Computed values

formula & space group & functional & n(0) & electronic dielectric constant & index of refraction at 589 nm & long-wavelength birefringence & 589 nm birefringence & absorption threshold for vertical transitions at α = 1 μm⁻¹ [eV] \\
\hline
CsY2Ag3S5 & Cmcm & r2SCAN shifted to the HSE06 gap & 2.45 & 5.99 & 2.62 & 0.066 & 0.096 & 2.78 \\